Formula	Symmetry	System	Theory	Remark	Net spin moment of the cell [μB]	Largest spin moment on one atom [μB]
LiAuS<sub>2</sub>	C2/m, monoclinic	phosphorus substitutional on sulfur (P<sub>S</sub>), doped with 5.56% phosphorus	PBEsol	doubtful: the moment doesn't fit the electron count, so bands are partly filled on this k-mesh	0.667	0.169